Computed values

Compound  Space group  System  Theory  Remark  Result
Mg3CdTe4  P-43m  Zr on Cd's site, an ordered alloy  r²SCAN+rVV10 with HSE06 band edges  such peaks were too low in GaN  vertical emission energy for radiative electron capture by the +2 state 1.38 eV
orthorhombic Sb₂Se₃  -  Crᵢ center  r²SCAN+rVV10 with HSE06 band edges  a lower state may be missing; such peaks were too low in GaN  vertical emission energy for radiative hole capture by the +2 state 0.43 eV
sellaite (MgF₂)  -  Pb_{Mg} center  r²SCAN with HSE06 band edges  such peaks were too low in GaN  vertical emission energy for radiative electron capture by the +1 state 4.81 eV
B₄C  Cm, no. 8  Agᵢ center  r²SCAN with HSE06 band edges  a lower state may be missing; such peaks were too low in GaN  vertical emission energy for radiative hole capture by the -1 state 1.65 eV
MgZnSe2  P-4m2  Sn on Mg's site, an ordered alloy  r²SCAN+rVV10 with HSE06 band edges  such peaks were too low in GaN  vertical emission energy for radiative electron capture by the +2 state 1.03 eV
1T-HfS₂  -  Pᵢ center  r²SCAN+rVV10 with HSE06 band edges  a lower state may be missing; such peaks were too low in GaN  vertical emission energy for radiative hole capture by the -1 state 0.71 eV